Computed values

formula  space group  functional  result
Li4MoO5  Cc, #9  at 0 K, r2SCAN  largest linear electro-optic coefficient at constant strain 13.88 pm/V; maximum clamped electro-optic figure of merit n³r 113.3 pm/V; largest clamped electro-optic figure of merit n³r/ε with ε along the field 4.99 pm/V
LiAgHgI4  I-4, #82  at 0 K, r2SCAN+rVV10  largest linear electro-optic coefficient at constant strain 11.92 pm/V; maximum clamped electro-optic figure of merit n³r 116.0 pm/V; clamped (n³r/ε)_max with ε along the field 14.74 pm/V
Tl2PbP4O12  I-4, #82  at 0 K, r2SCAN  largest linear electro-optic coefficient at constant strain 4.54 pm/V; maximum clamped electro-optic figure of merit n³r 24.8 pm/V; largest clamped electro-optic figure of merit n³r/ε with ε along the field 1.52 pm/V
In3AlSe5S  Pm, #6  at 0 K, r2SCAN+rVV10  largest linear electro-optic coefficient at constant strain 10.70 pm/V; maximum clamped electro-optic figure of merit n³r 190.0 pm/V; clamped (n³r/ε)_max with ε along the field 22.09 pm/V
CsAlCl4  Pnma  at 0 K, the Pockels tensor  largest linear electro-optic coefficient at constant strain 0.00 pm/V; largest clamped electro-optic figure of merit n³r/ε with ε along the field 0.00 pm/V; maximum clamped electro-optic figure of merit n³r 0.0 pm/V
Mo3O6(BO3)2  Cm  at 0 K, r2SCAN  largest linear electro-optic coefficient at constant strain 9.66 pm/V; maximum clamped electro-optic figure of merit n³r 84.9 pm/V; largest clamped electro-optic figure of merit n³r/ε with ε along the field 9.03 pm/V
defect chalcopyrite CdIn2Te4  -  at 0 K, r2SCAN+rVV10  largest linear electro-optic coefficient at constant strain 6.91 pm/V; maximum clamped electro-optic figure of merit n³r 171.6 pm/V; clamped (n³r/ε)_max with ε along the field 15.00 pm/V
KAg2PS4  I-42m, #121  at 0 K, r2SCAN  largest linear electro-optic coefficient at constant strain 4.93 pm/V; maximum clamped electro-optic figure of merit n³r 60.6 pm/V; largest clamped electro-optic figure of merit n³r/ε with ε along the field 6.56 pm/V